DFT results

[DFT-r2SCAN] α-gallium oxide (space group R-3c), substitutional N on the O site (NO), charge -1: smallest eigenvalue of the on-site force-constant matrix of N = 13.8 eV/Å², N self-force constant in the principal direction of intermediate stiffness = 24.8 eV/Å², on-site force constant of N along the stiffest direction = 31.0 eV/Å²
[ωB97M-V//ωB97X-D3(BJ)] gaseous BF(NH2)2, name: diaminofluoroborane: cation relaxation energy (E_relaxed − E_neutral geometry) = -0.10 eV
[r²SCAN+rVV10] unsupported (110) nanosheet comprising 2 cationic layers of t-HfO2 (P42/nmc), indexed on a 3.6 × 3.6 × 5.2 Å cell, with 2 H2O taken up on each face per 26 Å² cell (remark: not checked against measurements): mean cation–O bond length for 4-coordinate O at the surface = 2.22 Å, mean net Bader charge of surface O coordinated to 4 metal atoms = -1.32 e, mean bond distance from surface OH to its 2 neighbouring cations = 2.20 Å, average Bader charge on surface OH groups coordinated to 2 metal atoms = -0.69 e
[transition-state theory on optB88-vdW//r²SCAN+rVV10] pristine W(110), reaction Mo(NtBu)2(NMe2)2 → Mo(NtBu)2(NMe2)* + NMe2* (Mo(NtBu)2(NMe2)2 = bis(tert-butylimido)bis(dimethylamido)molybdenum) at a full inhibitor layer of acetylacetone (enol) (bound by Hacac → C5H7O2* + ½ H2; 2.7 per nm²), less one molecule per cell,, 1.48 nm² cell, gas at 10 Pa (remark: not checked against measurements; a product has no bond to the surface, and might desorb; its electronic state is in doubt; with estimated vibrations): log10 kr (reverse reaction, kr in s⁻¹) at 250 °C = 6.2